Calculated properties

crystal	space group	case	theory	remark	result
cubic Bi2Mn2O7	Fd-3m, No. 227	-	r2SCAN+U	-	ρ_calc 8.13 g/cc; signed distance to the hull of all other phases (positive above) 60 meV per atom
orthorhombic Mn2Fe2AsS	Cmcm, No. 63	-	DFT (r2SCAN)	-	calculated band gap 0.00 eV
monoclinic ReMn2CuSi5	Cm, No. 8	spin polarisation off	DFT (r2SCAN)	-	volume per atom 11.7 Å3/atom
rhombohedral CoMnO3	R-3, No. 148	-	Boltzmann equation in r2SCAN+U	without scattering by spins	κL,max/κL,min at 300 K from the r²SCAN+U phonon BTE 1.33; lattice thermal conductivity along the least conductive direction at 300 K (BTE, r2SCAN+U) 15.11 W/(m·K); r2SCAN+U BTE lattice thermal conductivity κ_lat at 300 K, averaged over x, y and z 18.42 W/(m·K); average κ_lat (r2SCAN+U, 300 K, grain size 20 nm) 5.6 W/(m·K)